## FeNb4P [P4/mcc, no. 124], zirconium at the niobium position, substitution level 1/16
HSE06 results
density of states within about 0.4 eV of the Fermi level: 0.642 states/eV per atom

## Nb2Si3C5 [P3m1, no. 156], antimony at the silicon position (site 3 of 3), doped with 8.33% antimony
r2SCAN results
lattice constant a: 3.194 Å
lattice constant c: 13.75 Å
mean distance from the doped site to its 4 nearest neighbours: 2.095 Å
change in volume per atom: 2.031 %

## PtV2 [Fmmm, no. 69], (001)-oriented surface, film thickness 5.9 Å
optB88-vdW results
work function: 4.59 eV

## Sb6S2Se4Te3 [P1, no. 1], neutral antimony on the selenium site (site 1 of 4), 30 atoms per supercell
r2SCAN+D3(BJ) results
theoretical gap between filled and empty levels: 0.000 eV

## Hg3BeS4 [P1, no. 1], indium at the mercury position (site 3 of 3), substitution level 1/12
PET-MAD-S 1.6 (machine-learned potential) results
substitution energy: -1.23 eV

## In8Ag3Au [Pm-3m, no. 221], (111)-oriented surface, film thickness 11.4 Å
HISS results
theoretical band gap: 0.00 eV

## MgAgCu2 [I4/mmm], (100) surface, 9.6 Å film
r2SCAN+SOC results
surface energy: 1.20 J/m2

## ordered Mg0.2Zn0.8S0.6Te0.4 [R3m, no. 160], (11-20)-oriented surface, film thickness 6.0 Å
HSE06 results
surface energy: 0.25 J/m2

## AlCu4Sr2Ge3 [C222, no. 21]
HSE06 results
density of states within about 0.4 eV of the Fermi level: 0.360 states/eV per atom

## Sn3ZrS7Se [Pm, no. 6], isolated sheet, 1 monolayer
r2SCAN+D3(BJ) results
formation energy: -0.78 eV/atom

## ZrTiSi [P4/nmm], (100) surface, 7.5 Å film
WC results
density of states within about 0.2 eV of the Fermi level: 1.189 states/eV per atom

## Rh3Sn [Fmmm]
PBEsol results
remark: doubtful: it relaxed to a cell whose proportions differ from the given one's by over 8%
bulk modulus: 233 GPa

## Ti3InN [C2/m], (100) surface, 4.4 Å film
r2SCAN results
surface energy: 1.62 J/m2

## FeCr3Mn2O8 [R-3m, no. 166], neutral chromium-site vacancy, relative to the pure elements, supercell of 28 atoms
r2SCAN+rVV10 results
formation energy: 6.46 eV

## ordered W0.75Mo0.25S1.25Te0.75 [P3m1, no. 156], antimony at the tungsten position (site 1 of 3), substitution level 1/9
r2SCAN-L results
remark: doubtful: it includes the strain energy of another functional's geometry
substitution energy: 4.28 eV

## Mo3Ir [Pm-3n]
HSE06 results
density of states within about 0.4 eV of the Fermi level: 0.841 states/eV per atom

## Cd2Cs2SPo2 [C2/m, no. 12], neutral cadmium on the polonium site, 28 atoms per supercell
optB88-vdW results
theoretical widest gap near the Fermi level: 0.351 eV
theoretical gap between filled and empty levels: 0.000 eV

## Zn3Be2SSe4 [Cm, no. 8], (010)-oriented surface, film thickness 5.7 Å
WC results
theoretical smallest direct gap: 2.516 eV

## Sn6Mn6Sc [P6/mmm, no. 191], antimony at the tin position (site 3 of 3), substitution level 1/18
PBEsol results
largest spin moment on one atom: 2.263 μB

## Ta5NbC6 [P-3m1], neutral Ta vacancy (site 2 of 3), 48-atom cell
r2SCAN results
density of states within about 0.4 eV of the Fermi level: 0.288 states/eV per atom

## GaInSSe2 [R3m, no. 160], isolated sheet, 2 monolayers
HSEsol results
remark: doubtful: the run may have ended in a false, metastable or unconverged electronic or spin state
ionization energy: 4.03 eV

## ordered Ba0.5Sr0.5F [R-3m, no. 166], (11-20)-oriented surface, film thickness 6.6 Å
PBEsol results
density of states within about 0.2 eV of the Fermi level: 0.341 states/eV per atom

## Mo3Cr4 [I4/mmm], (110) surface, 10.5 Å film
r2SCAN results
work function: 4.61 eV

## PtSSe [P-3m1, no. 164], indium at the platinum position, substitution level 1/8
r2SCAN+D3(BJ) results
lattice constant a: 3.671 Å
lattice constant c: 10.16 Å
mean distance from the doped site to its 6 nearest neighbours: 2.631 Å
change in volume per atom: -0.483 %

## orthorhombic MnNiGe [Pnma], (010) surface, 5.4 Å film
HSE06 results
theoretical band gap: 0.00 eV

## Bi2PdLa [P4/nmm, no. 129], (100)-oriented surface, film thickness 9.3 Å
SCAN+rVV10 results
work function: 3.84 eV

## Cu2NiTi [P21/m, no. 11]
SevenNet-0 (machine-learned potential) results
remark: doubtful: it relaxed to a cell whose proportions differ from the given one's by over 8%
formation energy: -0.25 eV/atom

## ordered AgCl0.5Br0.5 [Fmm2, no. 42], (100)-oriented surface, film thickness 11.2 Å
HSE06 results
theoretical smallest direct gap: 3.024 eV

## InSb, (110) film, about 8 Å thick, with As for the outermost Sb
r2SCAN results
work function: 4.89 eV

## Pd2TeSe6 [P-31m, no. 162]
SevenNet-l3i5 (machine-learned potential) results
bulk modulus: 26 GPa

## ZrPt8 [I4/mmm]
vdW-DF3-opt1 results
density of states within about 0.2 eV of the Fermi level: 0.930 states/eV per atom

## Bi2S3 [P-1, no. 2], neutral bismuth-site vacancy (site 3 of 3), 30 atoms per supercell
PBEsol results
theoretical widest gap near the Fermi level: 0.875 eV
theoretical gap between filled and empty levels: 0.000 eV
measured: undoped Bi2S3 (Pnma): band gap = 1.3 eV (298 K)